Calculated properties

At the r²SCAN shifted to the HSE06 gap level, GaCdRbF$_{6}$ [#74] shows an onset of direct absorption at 1 per μm of 7.26 eV, a calculated onset above band gap of 0.92 eV, an onset of direct absorption at 10 per μm of 7.72 eV, a direct absorption at 589 nm of 0.00 per μm and an efficiency of an ideal solar cell 0.5 μm thick by direct absorption of 0.0 %.
At the r2SCAN level, LaCo9Si4 [I4/mcm] shows a log moment slope with log volume of 0.96 and a hydrostatic bulk modulus of 190 GPa.
At the r2SCAN level, Sr3Gd4O9 [R3] shows an electron effective mass of 0.66 electron masses.
According to r2SCAN, C$_{14}$H$_{18}$N$_{2}$OS [#2] has a r2SCAN gap without the coupling of 3.43 eV.
At the r2SCAN level, MnMoTa$_{2}$ [#51] shows an elastic constant (C11) of 385 GPa, an elastic constant (C12) of 149 GPa, an elastic constant (C13) of 201 GPa, an elastic constant (C22) of 438 GPa, an elastic constant (C23) of 148 GPa and an elastic constant (C33) of 373 GPa.
At the r²SCAN+rVV10 level, rhombohedral graphite (C) [R-3m] shows a mean Bader charge (C) of 0.00 e.
According to r²SCAN+rVV10, HgGdRbS$_{3}$ [#63] has a magnetic moment of 0.00 μB per atom.
At the r2SCAN level, AgCu$_{5}$BaP$_{2}$ [#123] shows an interband ε2 (0.5 eV) of 6.8, an interband ε2 (0.75 eV) of 11, an interband ε2 (1 eV) of 16, an interband ε2 (1.25 eV) of 16, an interband ε2 (1.5 eV) of 11 and an interband ε2 (2 eV) of 15.
At the r2SCAN level, Pt$_{4}$RhRu [#123] shows a mean Bader basin volume (Ru) of 12.9 Å³, a mean Bader basin volume (Rh) of 13.4 Å³ and a mean Bader basin volume (Pt) of 15.6 Å³.
According to r2SCAN, NbCo3B2 [P6/mmm] has an interband ε2 (0.5 eV) of 59, an interband ε2 (0.75 eV) of 41, an interband ε2 (1 eV) of 31, an interband ε2 (1.25 eV) of 39, an interband ε2 (1.5 eV) of 39 and an interband ε2 (2 eV) of 22.
At the r²SCAN+rVV10 level, Bi$_{3}$Sn$_{2}$In$_{2}$ [#65] shows a states at the Fermi level per eV per atom of its element (In 5s) of 0.19, a states at the Fermi level per eV per atom of its element (In 5p) of 0.33, a states at the Fermi level per eV per atom of its element (Sn 5s) of 0.096, a states at the Fermi level per eV per atom of its element (Sn 5p) of 0.51, a states at the Fermi level per eV per atom of its element (Bi 6s) of 0.050 and a states at the Fermi level per eV per atom of its element (Bi 6p) of 0.52.
According to r2SCAN, Y2MnCo [Amm2] has a formation energy of 0.00 eV per atom.